Simulation summary

| Formula | Case | Theory | Work function of the adsorbate-covered surface at 1.1 per nm² [eV] | q_Bader per adsorbate (average, 1.1 nm⁻²) [e] | Work function of the adsorbate-covered surface at 2.2 per nm² [eV] | q_Bader per adsorbate (average, 2.2 nm⁻²) [e] | Work function of the adsorbate-covered surface at 3.3 per nm² [eV] | q_Bader per adsorbate (average, 3.3 nm⁻²) [e] |
|---|---|---|---|---|---|---|---|---|
| an adlayer of SiCl on Si-terminated ZrSi2(021) (axes c < a < b) | 0.92 nm² cell | rev-vdW-DF2 | 5.09 | -0.30 | 5.20 | -0.35 | 5.18 | -0.40 |